DFT results

We ran rev-vdW-DF2 on CH2C(O)CHC(CH2)O on the (0001) surface of ruthenium precovered with 3.9 oxygen atoms per nm² (in-plane cell area 1.02 nm²) and found that its minimum bond length from adsorbed-species carbon to surface ruthenium is 2.16 Å, its minimum bond length from adsorbed-species oxygen to surface ruthenium is 2.04 Å, its longest C–C bond in the adsorbed species is 1.47 Å and its longest intra-adsorbate C-O bond length is 1.33 Å.